At the harmonic transition-state theory on rev-vdW-DF2 level, the elementary step *SiH4 + *Cl → *SiH3 + *HCl on the Si-terminated RhSi(011) surface (MnP structure, b < a < c) (remark: this method missed its lab check on barriers) shows a log10(k_f/s⁻¹) at 200 °C, per site at unit coverages of -1.7, a log10(k_f/s⁻¹) at 300 °C, per site at unit coverages of 1.0, a log10(k_f/s⁻¹) at 400 °C, per site at unit coverages of 2.9 and a lg(k_rev/s⁻¹) at 300 °C, site-normalised, unit coverages of 3.0.

At the harmonic transition-state theory on rev-vdW-DF2 level, the surface reaction SiH2N(CH3)2* → SiHN(CH3)2* + H* on the Ni-terminated δ-Ni2Si(100) surface (axes b < a < c) (remark: this method missed its lab check on barriers) shows a log10 of the forward rate constant in s⁻¹ at 200 °C of 11.1, a log10 of the forward rate constant in s⁻¹ at 300 °C of 11.5, a log10 of the forward rate constant in s⁻¹ at 400 °C of 11.9 and a lg(k_rev/s⁻¹) at 300 °C, site-normalised, unit coverages of 13.0.

According to harmonic transition-state theory on optB88-vdW//rev-vdW-DF2, Mo(PF2)(PF3)2* dissociation into Mo(PF2)(PF3)* and PF3* on Mo(110) (remark: the same calculation in rev-vdW-DF2 missed its lab check on barriers; further bonds break past the saddle) has a log10 of the forward rate constant in s⁻¹ at 200 °C of 8.5, a log10 of the forward rate constant in s⁻¹ at 300 °C of 9.2, a log10 of the forward rate constant in s⁻¹ at 400 °C of 9.7 and a lg(k_rev/s⁻¹) at 300 °C, site-normalised, unit coverages of 3.0.

At the harmonic transition-state theory on r2SCAN+rVV10//rev-vdW-DF2 level, the reaction CH3NH* → CH3N* + H* on Al/Ir-terminated IrAl(110) (remark: the same calculation in rev-vdW-DF2 missed its lab check on barriers) shows a log10 of the forward rate constant in s⁻¹ at 200 °C of 6.0, a log10 of the forward rate constant in s⁻¹ at 300 °C of 7.4, a log10 of the forward rate constant in s⁻¹ at 400 °C of 8.3 and a lg(k_rev/s⁻¹) at 300 °C, site-normalised, unit coverages of 2.4.

According to harmonic transition-state theory on optB88-vdW//rev-vdW-DF2, Ru(10-11): N2H4* → 2 NH2* (remark: the same calculation in rev-vdW-DF2 missed its lab check on barriers) has a log10 of the forward rate constant in s⁻¹ at 200 °C of 10.3, a log10 of the forward rate constant in s⁻¹ at 300 °C of 10.8, a log10 of the forward rate constant in s⁻¹ at 400 °C of 11.1, a lg(k_rev/s⁻¹) at 300 °C, site-normalised, unit coverages of -8.4 and a log₁₀ of the surface reaction probability per collision from the gas phase at 300 °C of 0.0.

According to harmonic transition-state theory on r2SCAN+rVV10//rev-vdW-DF2, the reaction Rh(cod)(Cp)* + O* → Rh(cod)* + cyclo[CH(O)CHCHCHCH]* on Rh(111) precovered with 5.1 O per nm² (1.57 nm² cell, cod: 1,5-cyclooctadiene) (remark: the same calculation in rev-vdW-DF2 missed its lab check on clean surfaces' barriers; the path may rise further; only an estimate, as no saddle converged; the slab's lower magnetic state isn't used; may be too fast, as any rise to the separated fragments isn't counted) has a log10(k_f/s⁻¹) at 200 °C, per site at unit coverages of -0.4, a log10(k_f/s⁻¹) at 300 °C, per site at unit coverages of 1.8 and a log10(k_f/s⁻¹) at 400 °C, per site at unit coverages of 3.4.

According to harmonic transition-state theory on RPBE//rev-vdW-DF2, the dissociation of SiCl2I2* into SiClI2* and Cl* on Si-terminated hexagonal MoSi2(10-11) (remark: an earlier saddle may be higher; the reactant is unbound in this method, so this means little) has a log10 of the forward rate constant in s⁻¹ at 200 °C of 4.5, a log10 of the forward rate constant in s⁻¹ at 300 °C of 6.1 and a log10 of the forward rate constant in s⁻¹ at 400 °C of 7.1.

According to harmonic transition-state theory on rev-vdW-DF2, the reaction Ir(cyclo[C(CHCH3)CHCHCHCH])(chd)* → Ir(chd)* + cyclo[C(CHCH3)CHCHCHCH]* on Ir(111) (chd: 1,3-cyclohexadiene) (remark: this method missed its lab check on barriers) has a log10 of the forward rate constant in s⁻¹ at 200 °C of 8.4, a log10 of the forward rate constant in s⁻¹ at 300 °C of 9.5, a log10 of the forward rate constant in s⁻¹ at 400 °C of 10.2 and a lg(k_rev/s⁻¹) at 300 °C, site-normalised, unit coverages of 3.9.